| formula | space group | case | theory | remark | work function φ [eV] |
|---|---|---|---|---|---|
| BaMnIrAs2 | I-4m2 | (100) surface, 7.9 Å film | PBEsol | not the ground state | 3.5 |